First-principles data

Compound, Case, Method, Remark, Mean Born charge of phosphorus [e], Mean Born charge of hafnium [e], Mean Born charge of oxygen [e]
tetragonal (P42/nmc) HfO2 with P on 12.5% of the cation sites and compensating vacancies on 3.12% of the cation sites, "stress-free, one quasi-random Hf27P4O64 cell", r²SCAN+rVV10, "the tetragonal cell is distorted, and is tetragonal only on average", 4.13, 5.15, -2.43